At the DFT (LDA) level, the (100) surface of tetragonal ZnMg$_2$N$_2$ in No. 139 (thickness t = 7.8 Å) (remark: doubtful) shows a work function of 4.03 eV.
At the HSE03 level, monoclinic Al$_2$Ag$_2$S$_3$Te in No. 5 shows a computed widest gap in the density of states around E$_F$ of 2.412 eV and a computed gap between the highest occupied and lowest unoccupied levels of 2.412 eV.
According to DFT (r2SCAN), orthorhombic NiZnMg$_2$O$_4$ in No. 65 (remark: not the ground state) has a computed bandgap energy of 1.75 eV.
At the hybrid DFT (HSE06) level, the $\mathrm{Cl_{O}}$ defect in rhombohedral MgBa$_2$B$_2$O$_6$ in No. 166 (substitution level 1/24) shows a substitution energy E$_{sub}$ of 4.90 eV.
At the DFT (PBEsol) level, the $\mathrm{V_{Ta}}$[0] defect (next to 5 Si, 6 Ta and 4 Ti) in orthorhombic Ta$_5$Ti$_5$Si$_6$ in No. 38 (periodic cell with 32 atoms) shows a density of electronic states g(E) within roughly 0.4 eV on either side of the Fermi level of 0.686 states/eV per atom.
At the DFT (r2SCAN) level, tetragonal Sn$_2$PtIrMn$_2$ in No. 115 shows a ρ$_{calc}$ of 10.32 g/cm3, a mean NN distance of 2.664 Å, an average distance between Pt and its 8 nearest neighbours of 2.694 Å and an average distance between Ir and its 8 nearest neighbours of 2.661 Å.
According to PET-OMat-S (machine-learned potential), the $\mathrm{Vac_{S}}$[0] defect (site 8 of 8) in monoclinic NbMo$_2$VS$_8$ in No. 8 (24-atom cell, chemical potentials of the pure elements) (remark: doubtful: it includes the strain energy of another functional's geometry) has a formation energy of 2.27 eV.
At the OFR2 level, Ru substituting for Ir (site 1 of 3) in La2Ir4InGa3 in P-4m2 (5% Ru) shows a density of electronic states g(E) within roughly 0.4 eV on either side of the Fermi level of 0.481 states/eV per atom.
According to HSE03, tetragonal Ga$_3$ZnCa in No. 119 has a density of electronic states g(E) within roughly 0.4 eV on either side of the Fermi level of 0.191 states/eV per atom.
At the optPBE-vdW level, the (110) surface of tetragonal Al$_5$Co$_4$Mn in No. 123 (thickness t = 8.0 Å) shows a computed bandgap energy of 0.00 eV.
At the HISS level, the (100) surface of Ba8Ca in I4/mmm (12.8 Å film) shows a density of electronic states g(E) within roughly 0.2 eV on either side of the Fermi level of 1.394 states/eV per atom.
According to DFT (PBEsol), monoclinic Bi$_2$ScSe$_3$SCl in No. 8 has a heat of formation of -0.92 eV atom⁻¹.
At the DFT (LDA) level, orthorhombic VOF in No. 62 shows a highest spin moment of any atom of 1.896 μB.
According to PET-OMat-S (machine-learned potential), monoclinic Zn$_2$HgCdTe$_4$ in No. 8 (remark: without LO-TO splitting) has a highest-frequency Γ mode without LO–TO splitting of 164 cm^-1.
At the optB88-vdW level, the $\mathrm{Mo_{Ta}}$ defect in tetragonal AlNb$_2$Ta in No. 123 (substitution level 1/8) shows a density of electronic states g(E) within roughly 0.4 eV on either side of the Fermi level of 0.728 states/eV per atom.
At the DFT (LDA) level, the $\mathrm{Lu_{Mo}}$ defect (site 1 of 2) in beta′-MoO$_3$ in No. 14 (substitution level 1/8) shows a total spin magnetic moment of the cell of 2.998 μB and a highest spin moment of any atom of 0.642 μB.
At the DFT (PBEsol) level, monoclinic GaIn$_5$N$_4$Sb$_2$ in No. 8 (remark: doubtful: this method may have relaxed the cell to another structure than the given one) shows a density of electronic states g(E) within roughly 0.4 eV on either side of the Fermi level of 0.215 states/eV per atom.
According to DFT (PBEsol), the $\mathrm{Ga_{In}}$ defect in a sheet of InSiTe$_3$ (substitution level 1/6) has a CBM depth below vacuum of 4.53 eV.
At the DFT (LDA) level, the (110) surface of tetragonal GeP (thickness t = 7.5 Å) (remark: doubtful: it includes the strain energy of another functional's geometry) shows a surface energy of 0.76 J m⁻².
At the optB88-vdW level, rhombohedral TlCaSCl in No. 160 shows a computed min. direct gap of 3.049 eV.
According to DFT (r2SCAN), the $\mathrm{Fe_{i}}$[0] defect in tetragonal Fe$_2$La$_2$GeSi in No. 99 (periodic cell with 24 atoms) has a density of electronic states g(E) within roughly 0.4 eV on either side of the Fermi level of 0.795 states/eV per atom.
According to PET-OMat-S (machine-learned potential), the $\mathrm{V_{Si}}$[0] defect (site 13 of 14) in monoclinic SnGeSi$_{14}$ in No. 8 (48-atom cell, chemical potentials of the pure elements) has a formation energy of 3.21 eV.
According to DSH, the $\mathrm{V_{Al}}$[0] defect (site 2 of 2) in orthorhombic TiZrAl$_4$O$_{10}$ in No. 38 (periodic cell with 48 atoms) has a computed widest gap in the density of states around E$_F$ of 4.453 eV, a computed gap between the highest occupied and lowest unoccupied levels of 4.453 eV, a total spin magnetic moment of the cell of 3 μB and a highest spin moment of any atom of 0.818 μB.
At the r2SCAN+SOC level, the (0001) surface of Rh2Cu2Zn3 in R-3m (12.0 Å film) shows a surface energy of 1.54 J m⁻².